First-principles data

According to r2SCAN+rVV10, In-substituted polar orthorhombic ZrO$_{2}$ with In on 6.25% of cation sites and 1.56% of the O sites vacant to compensate it (in-plane lattice fixed to the polar phase's (111) plane at 0% biaxial strain, most stable orientation of this phase, one Zr$_{30}$In$_{2}$O$_{63}$ special quasirandom structure) has an ECN of In of 6.2, an average bond length l$_{av}$ of In of 2.186 angstrom, an ECN of Zr of 6.7, an average bond length l$_{av}$ of Zr of 2.144 angstrom, an ECN of O of 3.4 and an average bond length l$_{av}$ of O of 2.145 angstrom.